Calculated properties

rev-vdW-DF2 predicts that *SiHN(CH<sub>3</sub>)<sub>2</sub> → *SiN(CH<sub>3</sub>)<sub>2</sub> + *H over Mo(110) (remark: this method missed its lab check) has a transition-state energy relative to the adsorbed reactant of 0.02 eV.

r2SCAN+rVV10//rev-vdW-DF2 gives the reaction Ti(N(CH3)2)2* → Ti(CH3NCH2)(N(CH3)2)* + H* on Si-terminated TiSi(210) (axes b < c < a) (remark: the same calculation in rev-vdW-DF2 missed its lab check; the barrier may be too low, as DFT didn't follow the whole path) a transition-state energy relative to the adsorbed reactant of 0.73 eV.

r2SCAN+rVV10//rev-vdW-DF2 predicts that the reaction Al(dmap)I* → AlI* + dmap* on Al/Ni-terminated NiAl(110) (dmap: 1-dimethylamino-2-propoxide) (remark: the same calculation in rev-vdW-DF2 missed its lab check) has a transition-state energy relative to the adsorbed reactant of 1.77 eV.

r2SCAN+rVV10//rev-vdW-DF2 gives the reaction Ti(NH3)I2* → Ti(NH2)I2* + H* on N/Ti-terminated TiN(100) (remark: the same calculation in rev-vdW-DF2 missed its lab check) a transition-state energy relative to the adsorbed reactant of 0.56 eV.

rev-vdW-DF2 gives the reaction CH3N* → CH3* + N* on Si-terminated Mo5Si3(110) (remark: this method missed its lab check) a transition-state energy relative to the adsorbed reactant of 2.26 eV.

rev-vdW-DF2 predicts that the reaction BBB* → B2* + B* on Al-terminated γ-TiAl(110) (remark: this method missed its lab check; the saddle has no imaginary mode on a rigid slab; the surface itself rearranges) has a transition-state energy relative to the adsorbed reactant of 1.27 eV.

RPBE//rev-vdW-DF2 predicts that the reaction SiH2OC(CH3)(CHC(CH3)(O))* → acac* + SiH2* on Ru(10-15) (acac: acetylacetonate) (remark: only an estimate, as no saddle converged; the top lies below the separated reactants or products) has a transition-state energy relative to the adsorbed reactant of -0.12 eV.

RPBE//rev-vdW-DF2 gives NH<sub>3</sub>* → NH<sub>2</sub>* + H* on Cp-precovered Rh(111) (1.3 Cp/nm²) (lateral cell area: 1.57 nm²) a transition-state energy relative to the adsorbed reactant of 1.42 eV, a reverse activation barrier from the separately adsorbed products of 1.18 eV and a transition-state energy relative to the gas-phase reactant of 1.01 eV.